Computed values

With r2SCAN, we obtain for the recoil ejection of Cl from the surface of rearranged form of bare monoclinic HfO2(001), then modified (O replaced by 2 Cl: 2.8 per nm²) (kick along the outward normal to the Cl atom, which has 3 Cl-Hf bonds to the surface and lies 2.26 Å below the highest atom, 1.06 nm² cell at 0 K) a mean length of its Cl-Hf bonds to the surface (before the kick) of 2.85 Å, a Bader charge of the kicked Cl (before the kick) of -0.71 e and a mean Bader charge of the Hf bonded to it (before the kick) of 2.55 e.